With r2SCAN on HSE06 geometries, we obtain for C substituting for O neighboring Nb substituting for Hf in monoclinic HfO2 (P21/c, #14) (charge +2, spin 1/2, on the O site with 3 Hf at a mean 2.08 Å, about C1 symmetry, nucleus: Hf with 7 O at 2.02 to 2.24 Å, 3.1 Å from the atom with the most spin) (remark: hardly checked against measurements for such a metal; the isotropic part lacks core polarization) an isotropic ¹⁷⁷Hf hyperfine coupling a of 29.6 MHz and an axial ¹⁷⁷Hf hyperfine coupling b (A∥ = a + 2b) of 1.95 MHz.